First-principles data

[r2SCAN+D4] monoclinic scandium thiophosphate (ScPS4) (C2/m): total magnetic moment per atom = 0.0 μB/atom